Q: What does AM05 give for CsRbSrSe2O8 (space group R3m) (remark: doubtful: it includes the strain energy of another functional's geometry)?
A: The energy of mixing from Rb2SrSe2O8 and Cs2SrSe2O8 in the R-3m structure is 2.545 meV/atom.